First-principles data

rhombohedral double perovskite Ba2BiSbO6 (10-14) was studied in r²SCAN, where its surface energy γ equals 0.70 J/m2. SmCoGa4 intermetallic in Cmcm was studied in r²SCAN, where its enthalpy of formation equals -0.49 eV atom⁻¹. Ba2Ca2P2O in I4/mmm was studied in r2SCAN+rVV10, where its net magnetization equals 0.00 μB/atom. the lutetium hafnium oxide Lu4Hf3O12 in P-1 was studied in r2SCAN+U ΔSCF, scaled to measurement, where its estimated position of the lowest-energy 4f–5d absorption of trivalent cerium equals 2.76 eV. Within RPBE, PtAg2S in Cmcm (remark: on (110)) is found to have an areal double-layer capacitance C_dl from DFT-RPBE of 13.1 μF/cm² and a potential of zero charge (RPBE) of -0.69 V. A (011)-oriented surface of molybdenum nitride Mo4N3 in Imm2 was studied in RPBE, where its DFT-RPBE adsorption energy E_ad of molecularly adsorbed N2 equals -1.26 eV. Cu3AlSe4 in I-42m was studied in r2SCAN+rVV10, where its ρ equals 5.35 g/cm³, its ΔE vs. competing phases equals 3 meV/atom, its cohesion energy equals 3.83 eV atom⁻¹ and its electronic density of states at the Fermi level N(E_F) equals 0.74 per eV per atom. the platinum antimonide Pt8Sb in I4/mmm was studied in r²SCAN, where its enthalpy of formation equals -0.09 eV atom⁻¹. Within r2SCAN+rVV10, BaPt2 in Fd-3m is found to have a mean atomic volume of 20.9 A^3/atom. Within r²SCAN, the cadmium zinc sulfide Cd3ZnS4 in P-43m is found to have a ρ of 4.64 g/cm³, a ΔE vs. competing phases of 13 meV/atom and a cohesion energy of 2.89 eV atom⁻¹. the strontium titanium oxide Sr4Ti4O11 in Amm2 was studied in r²SCAN (remark: the magnetic order is undecided), where its largest site-resolved magnetic moment equals 0.24 μ_B, its magnetization equals 0.09 T, its absolute spin polarisation at the Fermi level equals 62 % and its energy change from FM to the most stable non-FM ordering equals 0.0 meV per magnetic atom. The (001) surface of Pr3SiS2 in Immm was studied in r2SCAN+rVV10, where its work function φ equals 2.45 eV.